Computed values

Calculations on Hf3 Pt1 S4 Te4 in P2/m, No. 10 with r2SCAN+D3(BJ)-ATM yield a near-Fermi-level density of states (DOS, window half-width ≈ 0.4 eV) of 0.249 states/eV per atom.
Calculations on the $\mathrm{Ni_{Ir}}$ defect in Co3 Fe1 Ir4 in C2/m, No. 12 (substitution level 1/16) with r²SCAN (remark: doubtful) yield a near-Fermi-level density of states (DOS, window half-width ≈ 0.4 eV) of 1.037 states/eV per atom, a spin polarization P close to the Fermi level of -7.46 % and a maximum local spin moment of 3.177 Bohr magnetons.